At the DFT (LDA) level, Ni2PtP (space group Cmcm) shows a net moment of 0.00 μB/atom.
At the r²SCAN+rVV10 level, In2Ga3AlAs6 (space group P21) shows a bulk modulus of 70 GPa.
At the r²SCAN+rVV10 level, Mo3Ga2Ge4 (space group Fdd2) shows an energy of formation of -0.14 eV/atom.
At the DFT-r2SCAN level, the (310) facet of Ba2Sr2As3 (space group I213) shows a surface energy of 0.53 J/m2.
According to DFT-PBEsol, the (11-21) surface of Hf7N (space group P63/mmc) has a surface energy of 2.15 J/m2.
At the DFT-r2SCAN level, the (0001) surface of LaZr3C2N2 (space group R-3m) shows a surface energy of 1.57 J/m2.
According to r²SCAN+rVV10, the (110) facet of MgRhSb (space group F-43m) has a work function of 4.22 eV.
At the DFT-r2SCAN level, the (21-30) facet of Be2SiC2 (space group P63cm) shows a surface energy of 2.45 J/m2.
According to DFT-r2SCAN, CaHf7S12 (space group C2/m) has an energy of formation of -1.84 eV/atom.
At the r²SCAN+rVV10 level, Ga2Al5Te10 (space group R3) shows a net moment of 0.00 μB/atom.
At the DFT-r2SCAN level, TlNbV2O8 (space group Pbcm) shows a volume of 15.3 Å³/atom.
At the DFT-r2SCAN level, the (011) surface of Pt4Cu2ZnAl (space group Cmmm) shows a work function of 5.10 eV.
According to RPBE, the (001) facet of CsPr3Ru6Ir2Si6Sb2 (space group P-4m2) has an adsorption energy of O by RPBE of 0.69 eV.
At the DFT-r2SCAN level, TlBO2 (space group R-3c) shows a net moment of 0.00 μB/atom.
According to DD-r²SCANH with spin-orbit coupling, TaPtAl (space group F-43m) has an excess of the least direct gap over the band gap by DD-r2SCANH of 0.07 eV.
According to DFT-HSE06, K2Mg2(SO4)3 (space group P213) has a calculated least direct gap of 7.71 eV.